The Ta-Al pair (Ta_{Hf}–Al_{Hf}) in HfO2 (hafnium dioxide) (Pca21) (charge +1, spin 1/2, about C1 symmetry, nucleus: Hf with 7 O at 2.04 to 2.26 Å, 3.68 Å from the atom with the most spin) was studied in PBEsol on HSE06 geometries (remark: the electron may be partly the host's own; the isotropic part lacks core polarization), where its ¹⁷⁷Hf Fermi contact hyperfine interaction equals -7.65 MHz and its ¹⁷⁷Hf dipolar HFC A_dip (A∥ = A_iso + 2A_dip) equals 0.16 MHz.
Within r2SCAN+rVV10, wurtzite Zn0.67Mg0.33O(0001) sandwiched between short-circuited N-terminated WN(0001) electrodes (8 cation planes thick, ordered alloy with zigzag chains of the rarer cation, NiAs-type WN strained to fit the film, abrupt single-domain model, at the interface that the polarization points away from) (remark: not checked against measurements; an electrode reconstructed) is found to have a Mg(film)–W(electrode) contacts per unit interface area of 3.7 per nm², a minimum distance between Mg in the film and W in the electrode of 3.61 Å and an average Mg(film)–W(electrode) bond length of 3.61 Å.
Within PBE0-D3(BJ)//ωB97X-D3(BJ), an intermediate of the gas-phase oxidative addition RuCl2(CO)2 + SiH2Cl2 → RuH(SiHCl2)Cl2(CO)2 (singlet, with both the old and the new bonds) (remark: not checked against measurements) is found to have a H(298 K) − ΣH(free reactants, 298 K) of -75.7 kJ/mol.
The reaction H2 → H* + H* (dissociative adsorption) on bare GaAs(110) surface (1.35 nm² supercell) was studied in r2SCAN+rVV10, where its ZPE shift of the forward reaction barrier, from the adsorbed state equals -0.02 eV, its ZPE correction to the apparent activation barrier, measured from the separated reactants equals 0.04 eV, its change in zero-point energy on adsorption, before reaction equals 0.06 eV and its difference in zero-point energy between the product and the separated reactants (product minus reactants) equals 0.10 eV.
a shorted capacitor of wurtzite Al0.86B0.14N (0001) between WSi2(110) electrodes (8 cation planes thick, ordered alloy with zigzag chains of the rarer cation, tetragonal WSi2 strained to fit the film, single domain) was studied in RPBE on r2SCAN+rVV10 geometries (remark: the same calculation in r2SCAN+rVV10 missed its lab check; an interface reacted; includes any change in the interface's bonding), where its n-type Schottky barrier for P away from the electrode relative to P toward it equals 0.45 eV.
Within DFT (r2SCAN), O at the Σ5 (310)[001] symmetric tilt grain boundary in fcc Au (one solute atom per 0.54 nm²) (remark: this method missed its lab check; may depend strongly on the coverage) is found to have a ΔE_seg for the lowest-energy segregation site, bulk Au interstitial reference (negative = attractive) of -0.59 eV.
gaseous GaMe(NMe3) (name: methyl(trimethylamine)gallium) was studied in binary-encounter-Bethe (BEB) theory on G0W0 levels//ωB97X-D3(BJ) (remark: this method missed its lab check), where its total electron ionization (EI) cross-section maximum equals 19.0 Å².
Within RPBE//rev-vdW-DF2, the surface step CH3N(CH)CH3* → N(CH3)2* + CH* on Al-terminated ZrAl3(110) with the D0₂₃ structure (remark: not checked against measurements) is found to have a surface reaction energy ΔE, each adsorbate in its own cell of -1.35 eV.
La on Hf's site next to Sc on Hf's site in HfZrO4 (Pc) (polar orthorhombic phase, Hf and Zr in alternate (001) planes, charge -1, spin 1/2, about C1 symmetry, nucleus: Hf with 7 O at 2.05 to 2.20 Å, 3.12 Å from the atom with the most spin) was studied in hybrid DFT (HSE06) (remark: this charge is never the stable one; the isotropic part lacks core polarization), where its principal component of A(¹⁷⁷Hf) with the smallest absolute value equals -7.78 MHz, its hafnium-177 hyperfine interaction tensor eigenvalue with the middle absolute value equals -8.02 MHz and its ¹⁷⁷Hf HFC principal value A_ii (greatest in magnitude) equals -8.69 MHz.
An O atom (bonded to 1 In and 2 Ga at 1.91 to 2.14 Å) in amorphous In-Ga oxide (In:Ga = 1:5) (defect-free, quenched sample 8) was studied in DFT (r2SCAN) (remark: such values missed their lab check; a learned potential made the glass), where its electric quadrupole coupling constant C_Q of the O-17 nucleus equals 5.98 MHz and its η_Q equals 0.36.
Within PBEsol ΔSCF on HSE06 geometries, a C atom (bonded to 1 H at 1.08 Å and 3 Si at 1.86 to 1.87 Å; bonded to the added H; 3.9 Å into the 4H-SiC from the interface at the Si face (0001) of 4H-SiC) at a Si vacancy with added 3 H (charge 0; spin moment 1 μB; 3.1 Å into the 4H-SiC from the interface at the Si face (0001) of 4H-SiC) in a stack of SiO2 on the polar faces of 4H-SiC (remark: atoms' shifts narrowly missed their lab check; one small model of the interface) is found to have an initial-state contribution to the C 1s core-level shift relative to the same atom without the defect of -0.26 eV and a final-state relaxation contribution to the C 1s BE shift vs. the same atom with no defect of 0.24 eV.
Within hybrid DFT (HSE06), the S-Na pair (S_{O}–Na_{Zn}) in wurtzite zinc monoxide (P63mc) (charge 0, spin 1/2, about C3v symmetry, nucleus: Na with 4 O at 2.13 to 2.54 Å and 1 S at 2.60 Å, part of the defect, 2.6 Å from the atom with the most spin) (remark: this charge is never the stable one; the isotropic part lacks core polarization) is found to have a ²³Na Fermi contact term of -9.95 MHz and a ²³Na axial hyperfine parameter b (with A∥ = a + 2b) of 4.79 MHz.